Computed values

| compound | symmetry | system | theory | remark | result |
|---|---|---|---|---|---|
| hydroxylated α-cristobalite SiO2(101) (single silanols, 4.9 OH/nm²) | - | band of the Si-O stretch of OH bonded to Si (mixed with the rock of CH3 bonded to C; motion of the slab's own bonds; the higher in wavenumber of 2 such; 2 modes per cell) at the reacting site after the step O-SiMe3* + ZnEt2 → O-ZnEt* + SiMe3Et (earlier: SiMe3(NMe2) binds at O-H and loses NMe2 as HNMe2), simulation cell of 1.6 nm² | r²SCAN+rVV10 | such values missed their lab check in r2SCAN+rVV10; the product may have lower forms | harmonic wavenumber (intensity-weighted mean) 942 cm-1; harmonic wavenumber with D in place of H 805 cm-1 |
| TS(Ru(CH2CHCHCH2)(CO)2 + CH4 → RuH(CH2CHCHCH2)(CH3)(CO)2, gas-phase oxidative addition) | - | reaction step 2 of 2 on the singlet potential energy surface | ωB97X-D3(BJ) | - | C-H distance (bond that the reaction breaks) 1.65 Å; C-H Mayer bond order (bond that the reaction breaks) 0.26; Ru-C distance (bond that the reaction forms) 2.23 Å; Ru-C Mayer bond order (bond that the reaction forms) 0.71; Ru-H distance (bond that the reaction forms) 1.59 Å; Ru-H Mayer bond order (bond that the reaction forms) 0.63 |
| 4H-silicon carbide | P6_3mc | vacancy–C defect pair (VSi–CSi), hexagonal–hexagonal Si site pair, spin magnetic moment per defect of 1 μB at charge +1 and 0 μB at charge 0 | HSE06 + one-dimensional multiphonon theory | the same atoms are lower as another defect; may be a broken-symmetry spin state; the spin is unsure; the carrier changes its orbital on the way; near or past the s-wave limit, so it only shows fast capture; such values missed their lab check badly, and real capture can be far faster | direct multiphonon capture cross-section at 300 K (hole capture at charge 0) 4.7e-14 cm²; direct multiphonon capture cross-section at 150 K (hole capture at charge 0) 6.9e-14 cm²; direct multiphonon capture cross-section at 450 K (hole capture at charge 0) 3.6e-14 cm²; direct multiphonon capture coefficient at 300 K (hole capture at charge 0) 4.3e-07 cm³/s; activation energy of the capture cross-section near 300 K (hole capture at charge 0) -0.02 eV |
| non-crystalline Ga-Zn oxide of metal composition Ga:Zn = 1:1 | - | O atom (neighbours Ga at 1.84 Å (which has 4 O), Ga at 1.90 Å (4 O), Ga at 1.91 Å (4 O); 2.87 Å from the defect) at an O vacancy holding one H (charge +1; as H on metal; the missing O was bonded to 1 Ga and 2 Zn; nearest metals Zn at 1.6 Å, Zn at 1.9 Å, Ga at 2.8 Å, Ga at 3.2 Å and Ga at 3.4 Å) | LAK on r²SCAN geometries | such values missed their lab check; a learned potential made the glass; includes a lasting rearrangement of the glass | quadrupole coupling C_Q of ¹⁷O 5.48 MHz; field-gradient asymmetry η 0.50 |
| pristine (10-10)-oriented slab of wurtzite-phase ZnO | - | surface Zn atom (bonded to 3 O, and to O of the adsorbate; level with the adsorbate-free surface's top heavy atom; Zn-O 1.93 to 2.07 Å, Zn-adsorbate O 1.94 Å) beside reacted HCOOH (split into CHO2 (on Zn) and H (on O)), θ = 0.75 nm⁻² | HSE06 ΔSCF on r²SCAN+rVV10 geometries | other products may be lower | core-level Zn 2p3/2 binding-energy shift (relative to the substrate's own line) 0.67 eV |
| N impurity in the Σ5 (001) twist GB of fcc Rh | - | 0.72 nm² per solute atom | PBEsol | only its sign in r2SCAN was checked against measurements | Rice-Wang change in the work of separation per solute atom (negative if embrittling) (solute left where the cleavage finds it) -0.70 eV |
| baddeleyite-type hafnium dioxide | - | Ta–Mg defect pair (TaHf–MgHf), charge -2, spin 1/2, about C1 symmetry, nucleus: O with 1 Ta at 2.02 Å and 2 Hf at 2.06 to 2.11 Å, 2.02 Å from the atom with the most spin | PBEsol on HSE06 geometries | - | isotropic ¹⁷O hyperfine coupling a 2.81 MHz; axial ¹⁷O hyperfine coupling b (A∥ = a + 2b) -2.74 MHz; quadrupole coupling eQVzz/h of ¹⁷O -1.44 MHz; net spin on the atom (in its Voronoi cell) 0.036 electrons |
| Si at the Σ5 (310)/[001] symmetric tilt GB in body-centred cubic Ta | - | 1.04 nm² per solute atom | r2SCAN | this method missed its lab check | segregation energy from a substitutional site in bulk Ta (negative if bound) (most stable site) -1.18 eV |
| β-Si3N4(0001) (NH2: 6.0 nm⁻², NH: 6.0 nm⁻²) | - | band of the antisymmetric C-H stretch of CH3 bonded to O (4 modes per cell) at the reacting site after the step N-H* + SiPh(OMe)3 → N-SiPh(OMe)2* + MeOH, simulation cell of 1.5 nm² | r²SCAN+rVV10 | the product may have lower forms | mean length of the stretching bonds 1.095 Å; Cartesian force constant between the bond's two atoms (along the bond) 29.3 eV/Å² |
| amorphous In-Ga-Zn oxide (In:Ga:Zn = 2:1:1) | - | O atom (bonded to 2 In and 1 Zn; 3.46 Å from the defect) at an O vacancy with one H 2.1 Å away (charge -1; as H on metal; the missing O was bonded to 2 In and 1 Ga; the metals nearest to the vacant site are Ga at 1.5 Å, In at 1.7 Å, In at 2.3 Å, Ga at 3.8 Å and In at 3.9 Å) | r2SCAN | such values missed their lab check; a learned potential made the glass; metals trap two of the electrons, and in HSE06 such forms are almost never as stable as charge +1; the sign means little, as η is near 1 | quadrupole coupling C_Q of ¹⁷O -3.86 MHz; field-gradient asymmetry η 0.92 |
| gas-phase dissociative ionization e⁻ + ScH(tBu)2 → Sc(tBu)2⁺ (rearranged) + H + 2 e⁻ | - | - | ωB97M-V//ωB97X-D3(BJ) | not checked against measurements | thermochemical threshold energy at 0 K 8.11 eV |
| solid Y(C14H26NO2)3 (C14H26NO2 has SMILES COCCN=C(C=C([O-])C(C)(C)C)C(C)(C)C) | - | hypothetical molecular crystal built by substitution into the Er analogue's structure, P21/c, 4 f.u. per primitive cell | PBE0-D4//rev-vdW-DF2 | the same calculation in rev-vdW-DF2 missed its lab check on differences between like compounds | static sublimation energy (no vibrations) 151.1 kJ/mol; sublimation enthalpy at 298 K (estimated as the static energy minus 2RT) 146.1 kJ/mol; D4 dispersion part of the static sublimation energy 187.0 kJ/mol |
| ZrO2 | P42/nmc | Co on Zr's site | r2SCAN | a lower state may be missing | unpaired electrons (charge -4) 1; unpaired electrons (charge -5) 0.0 |
| non-crystalline Ga-Zn oxide of metal composition Ga:Zn = 1:5 | - | O atom (bonded to 4 Zn at 1.91 to 1.99 Å), non-defective cell, melt-quench realization 5 | r²SCAN with semicore states | such values missed their lab check; a learned potential made the glass | quadrupole coupling C_Q of ¹⁷O -2.54 MHz |
| IrCp(CO)2/O2/H2 thermal ALD process for Ir on Ir(211) | - | doses: 10 Pa for 2 s then 100 Pa for 10 s then 100 Pa for 10 s, with 5 s purges | a mean-field microkinetic model on rev-vdW-DF2 (worse than guessing on published processes) | this model missed its lab check; every site acts as a step edge in the model; the precursor already loosens a ligand as it lands; the model has no sink for the precursor's carbon, so any that stays limits growth; by-products leave only because the model's crowding weakens their binding; self-limited growth; not yet steady | net Ir growth per cycle (100 °C) 0.68 atoms/nm² |
| carbon (C) | Fd-3m | substitutional Pt (PtC), net magnetization 0 μB (q = 0), 1 μB (q = -1), metastable geometry for q = -1 | HISS | the spin is unsure; such values missed their lab check | vertical emission energy if radiative (electron capture at charge 0) 1.49 eV; vertical photoionization energy (electron release from charge -1) 1.82 eV; vertical emission energy if radiative (hole capture at charge -1) 4.20 eV; vertical photoionization energy (hole release from charge 0) 4.52 eV |
| Zr adatom on freestanding 1T-PtSe2 (monolayer) with an isolated Pt vacancy | - | landing site when arriving from above | r²SCAN+rVV10 | the atom pulls one of the sheet's from its place | Bader charge of Zr 2.03 e; Hirshfeld moment of Zr 0.00 μB; net spin moment 0.0 μB; shortest Zr-Se distance 2.61 Å |
| silicon carbodiimide nitride (Si2CN4) | Aea2 | substitutional Sb on the C site (SbC) | DD-RSH-CAM | this method missed its lab check on levels | zero phonon line (electron capture at charge 0) 4.39 eV; relaxation energy (electron capture at charge 0) 0.77 eV; mean phonon energy (electron capture at charge 0) 96 meV; lower bound on the Huang Rhys factor (electron capture at charge 0) 8.0; classical barrier to nonradiative capture (electron capture at charge 0) 4.29 eV; emission peak if radiative (electron capture at charge 0) 3.63 eV |
| amorphous InGaZnO4 with 6.9 OH per nm² | - | Cl atom (in Cl2HOSi; bonded to Si; one of 2 alike) of the adsorbed product of the step O-SiCl3* + H2O → O-SiCl2(OH)* + HCl (earlier: SiCl4 binds at O-H and loses Cl as HCl), coverage 0.86 per nm² | r²SCAN ΔSCF on r²SCAN+rVV10 geometries | not checked against measurements; one small patch, and a learned potential made the glass; the surface is metastable, as it has a lower form; the product may have lower forms | core-level Cl 2p3/2 binding-energy shift (relative to Cl bonded to Si in gaseous SiCl4) -1.69 eV; initial-state part of the Cl 2p3/2 shift (relative to Cl bonded to Si in gaseous SiCl4) -0.86 eV; final-state (screening) part of the Cl 2p3/2 shift (relative to Cl bonded to Si in gaseous SiCl4) -0.83 eV |
| amorphous Ga-Zn oxide (Ga:Zn = 2:1) | - | O atom (bonded to 3 Ga and 1 Zn; 3.75 Å from the defect) at interstitial H (charge -1; as a hydroxyl; nearest metals Ga at 2.5 Å, Zn at 2.5 Å, Zn at 2.5 Å, Zn at 2.6 Å and Ga at 2.7 Å) | r2SCAN | not checked against measurements; a learned potential made the glass; metals trap two of the electrons; includes a lasting rearrangement of the glass; without the cell's charged background, about 0.2 eV higher per unit of positive charge; with the core hole its sign may differ | initial-state O 1s binding-energy shift (relative to its element's mean in the defect-free film) 0.29 eV; initial-state O 1s binding-energy shift (relative to the same atom without the defect) 0.07 eV |
| Ge(111), with one H on each top Ge atom | - | reaction Ge-H* + AlMe3 → Ge-AlMe2* + CH4 (ligand exchange on a hydrogen-ended surface), 1.25 nm² cell | transition-state theory on ωB97M-V//r²SCAN+rVV10 with a CCSD(T) cluster correction | not checked against measurements | log10 of the rate of crossing the barrier in s⁻¹ (from the gas at 1 Torr, per free site, 100 °C) -9.2; log10 of the rate of crossing the barrier in s⁻¹ (from the gas at 1 Torr, per free site, 200 °C) -7.3; log10 of the rate of crossing the barrier in s⁻¹ (from the gas at 1 Torr, per free site, 300 °C) -6.0; log10 of the rate of crossing the barrier in s⁻¹ (from the gas at 1 Torr, per free site, 400 °C) -5.1; log10 of the rate constant of crossing the barrier in s⁻¹ (from the adsorbed state, 100 °C) -2.8; log10 of the rate constant of crossing the barrier in s⁻¹ (from the adsorbed state, 200 °C) 0.2 |
| splitting of adsorbed cyclo[CH(SiI2)CHCHCHCH] into adsorbed Cp and adsorbed SiI2 on the Co/Si-terminated (110) facet of CoSi2 | - | - | r²SCAN+rVV10//rev-vdW-DF2 | the same calculation in rev-vdW-DF2 missed its lab check; further bonds break past the saddle | activation barrier from the adsorbed reactant 0.76 eV |
| a-In–Ga–Zn–O with cation ratio In:Ga:Zn = 2:3:1 | - | O atom (bonded to 3 In and 1 Ga at 1.92 to 2.63 Å), non-defective cell, melt-quench realization 4 | r²SCAN with semicore states | such values missed their lab check; a learned potential made the glass | quadrupole coupling C_Q of ¹⁷O 2.49 MHz |
| gaseous Cu(OH)(iPr-amd)⁻ | - | singlet, rearranged, anion of: (N,N'-diisopropylacetamidinato)(hydroxo)copper | ωB97X-D3(BJ) | - | Cu-O distance 1.836 Å; shortest Cu-N distance 1.895 Å |
| C-type yttrium(III) oxide | - | Al–Al defect pair (AlY–AlY), charge -1, spin 1/2, on the Y site with 6 O at a mean 2.28 Å and the Y site with 6 O at a mean 2.28 Å, about C1 symmetry, nucleus: Y with 6 O at 2.27 to 2.35 Å, 3.8 Å from the atom with the most spin | HSE06 | hardly checked against measurements for such a metal; the orbital term is left out, and may be large; the isotropic part lacks core polarization | principal ⁸⁹Y hyperfine value (smallest in size) -20.3 MHz; principal ⁸⁹Y hyperfine value (middle in size) -20.3 MHz; principal ⁸⁹Y hyperfine value (largest in size) -23.6 MHz |
| Li/Hf co-doped rocksalt AlN with 12.5% Li and 25% Hf on the cation sites | - | no applied stress, one SQS realization with cell contents Al30Hf12Li6N48 | r²SCAN+rVV10 | this method missed its lab check | energy relative to the wurtzite phase 67.5 meV per formula unit |
| S-modified Mo(100) (5.1 S nm⁻² added to the bare surface) | - | recoil ejection of Mo from the surface, outward normal recoil of Mo (9 Mo-Mo, 2 Mo-S surface bonds, depth 1.06 Å below the top atom), cell area 0.79 nm², 0 K | r²SCAN molecular dynamics | not checked against measurements | outward kinetic energy left to the Mo once it has escaped (estimated after a recoil of 7.681 eV) 0.21 eV; outward kinetic energy left to the Mo once it has escaped (estimated after a recoil of 8.176 eV) 0.64 eV; outward kinetic energy left to the Mo once it has escaped (estimated after a recoil of 9.308 eV) 1.69 eV |
| non-crystalline In-Zn oxide of metal composition In:Zn = 1:5 | - | O atom (bonded to 1 In and 3 Zn; 3.37 Å from the defect) at interstitial H (charge -1; as a hydroxyl; nearest metals Zn at 2.5 Å, Zn at 2.5 Å, Zn at 2.5 Å, Zn at 2.6 Å and Zn at 3.1 Å) | HSE06 on r²SCAN geometries | such values missed their lab check; a learned potential made the glass; it may ionize in a larger cell; metals trap two of the electrons, and in HSE06 such forms are almost never as stable as charge +1 | quadrupole coupling C_Q of ¹⁷O -2.70 MHz |
| wurtzite AlN with Mg on 12.5% of the cation sites and Zr on 12.5% of the cation sites, with the dopants filling whole columns along c | - | stress-free, Al36Mg6Zr6N48 cell, uniform polarization reversal through the layered hexagonal structure | r2SCAN | not checked against measurements | switching barrier 163.2 meV per formula unit; energy of the reversed state relative to the start, with the dopants left in place 4.2 meV per formula unit; spontaneous polarization (half the charge switched along c) 115.2 μC/cm² |
| HfZrO4 | Pc | N on O's site next to Ti on Hf's site, polar orthorhombic phase, Hf and Zr in alternate (001) planes, charge 0, spin 1/2, on the O site with 2 Hf and 1 Zr at a mean 2.11 Å, about C1 symmetry, nucleus: Zr with 6 O at 2.02 to 2.27 Å and 1 N at 2.29 Å, 2.29 Å from the atom with the most spin | HSE06 | hardly checked against measurements for such a metal; this charge is never the stable one; the isotropic part is numerically unsure by about 3 MHz; the isotropic part lacks core polarization | isotropic ⁹¹Zr hyperfine coupling a 7.95 MHz |
| polar orthorhombic (Pca21) HfO2 with Sc on 12.5% of the cation sites and compensating vacancies on 3.12% of the O sites | - | +2% biaxially strained (111) film, disorder represented by a single Hf28Sc4O62 SQS, concerted polarization flip, polar and spacer layers exchanging roles | HSE06 on r²SCAN+rVV10 geometries | - | computed band gap (at the transition state) 5.48 eV |
| hydroxylated rutile SnO2(110) with 4.7 terminal OH and 4.7 μ-OH per nm² | - | reaction O-H* + SnH4 → O-SnH3* + H2 (first ligand exchange), surface supercell of 1.29 nm² | r²SCAN+rVV10 | sensitive to the slab's thickness | Bader charge of the reacting Sn atom at the transition state 1.72 e |